calcium metagermanate perovskite (#62); DFT-HSE06; calculated energy band gap: 3.91 eV